Simulation summary

Compound	Symmetry	System	Functional	Result
Mo2NbSnS8	Amm2	-2.4% strain along [001], no Poisson relaxation	HSE06+D3(BJ)	mean density of states in a window of roughly ±0.4 eV centred on E_F 0.241 states/eV per atom; energy difference ΔE with respect to the unstrained lattice 5.632 meV atom⁻¹; stress along the uniaxial loading direction (positive for tension) -4.319 GPa
BaCaMnCoO5	I4/mmm	+2% uniaxial strain parallel to [001]	vdW-DF2	mean density of states in a window of roughly ±0.4 eV centred on E_F 0.501 states/eV per atom; spin polarization near E_F -44.38 %; highest spin magnetic moment among all atomic sites 3.070 μ_B